Calculated properties

Compound	Symmetry	Case	Functional	Remark	Result	measured
trigonal NbWHfC$_{3}$	#156	-	DFT-PBEsol	-	formation enthalpy 0.07 eV per atom	-
trigonal Cd$_{2}$BeSeTe$_{2}$	#156	-	EV93	-	reciprocal of the direction-averaged inverse hole effective mass 0.322 mₑ	-
tetragonal NbCo$_{3}$Al$_{2}$	#123	5 GPa	DFT-PBEsol	-	cell volume per atom 11.8 Å³/atom	-
AlGaSe3	Cc	-	DFT-PBEsol	-	polycrystalline P-wave velocity 3.341 km/s; aggregate shear-wave velocity V$_{S}$ 1.913 km/s; Debye temperature (elastic) 210.0 K	-
GdYIr3Ga	R3m	at 8 GPa	DFT-PBEsol	-	cell volume per atom 16.9 Å³/atom	-
trigonal Hf$_{3}$S$_{5}$Te	#157	-	DFT (LDA)	-	reciprocal of the direction-averaged inverse hole effective mass 0.364 mₑ	-
trigonal La$_{2}$CF$_{2}$	#164	-	HISS+SOC	-	computed E$_{g}$ 1.73 eV	-
hexagonal YHfNi$_{4}$Ga$_{2}$	#187	-	DFT-HSE06	-	mean density of states in a window of roughly ±0.2 eV centred on E$_{F}$ 0.531 states/eV per atom	-
fluorite-type CoSi2	Fm-3m	+6.75% shear strain between [110] and [001]	DFT (LDA)	-	lowest optical phonon frequency at Γ (imaginary shown as negative) 326.7 cm^-1	-
WSnSSe3	Pmn21	-	r2SCAN+rVV10	-	computed E$_{g}$ 0.00 eV	-
tetragonal AGGS	#82	-	DFT (LDA)	without LO-TO splitting	highest Γ-point phonon frequency 383 cm^-1	-
rhombohedral LuTl$_{2}$InCl$_{6}$	#146	lattice fixed to that of ScTl$_{2}$InCl$_{6}$	DFT-HSE06	-	computed E$_{g}$ 4.21 eV	-
orthorhombic sodium oxide	#62	-	DFT-PBEsol	-	formation enthalpy -1.16 eV per atom	Na2O (Fm-3m): formation enthalpy = -414.22 kJ/mol (298.15 K)
Mg2Al3GaO8	Cm	-	DFT-HSE06	-	frequency of the highest optical mode at Γ in the computed cell 796.1 cm^-1; energy of mixing ΔE$_{mix}$ (reference states: MgAl$_{2}$O$_{4}$ and MgGa$_{2}$O$_{4}$, both in space group Cmcm) 5.461 meV per atom	-
tetragonal Ga$_{2}$GeS	#122	-	DFT-HSE06	-	a-axis length 5.602 Å; lattice parameter c 11.38 Å; ρ$_{calc}$ 4.542 g/cm3; nearest-neighbor distance averaged over all atoms 2.430 Å; mean nearest-neighbour (NN) distance of germanium for a coordination number of 4 2.422 Å	-
tetragonal MgAg$_{2}$Sn	#123	-	DFT-r2SCAN	-	a-axis length 4.284 Å; lattice parameter c 4.222 Å; ρ$_{calc}$ 7.689 g/cm3; nearest-neighbor distance averaged over all atoms 3.007 Å	-
Ag2CdSiSe2Te2	C2	-	DFT-r2SCAN	-	conduction-band effective mass 0.11 mₑ	-
orthorhombic Sc$_{3}$In$_{2}$N$_{5}$	#71	-	DFT-PBEsol	-	formation enthalpy -1.17 eV per atom	-
orthorhombic B$_{2}$NP	#26	biaxial ε$_{∥}$ = -3.6%, (100) plane	DD-r2SCANH	-	computed direct band gap 1.287 eV	-
monoclinic Cu$_{2}$CdSnS$_{2}$Se$_{2}$	#5	biaxially strained by +1.5% in the (001) plane, cell otherwise fixed	r2SCAN+rVV10	-	energy difference ΔE with respect to the unstrained lattice 4.655 meV per atom; ⟨σ$_{∥}$⟩ (tension positive) 2.142 GPa	-
trigonal NaSrGaF$_{6}$	#149	-	DFT-HSE06	without LO-TO splitting	highest Γ-point phonon frequency 532 cm^-1	-
rhombohedral BeHgCd$_{2}$S$_{4}$	#160	-	B3LYP	-	cell volume per atom 23.7 Å³/atom	-
ZrMoSi2	P21/m	-	PET-OMat-S (machine-learned potential)	doubtful: it relaxed to a cell whose proportions differ from the given one's by over 8%	lowest optical phonon frequency at Γ (imaginary shown as negative) 143.3 cm^-1	-
tetragonal NaLiTeO$_{4}$	#82	-	RPA@r2SCAN	-	formation enthalpy -1.54 eV per atom	-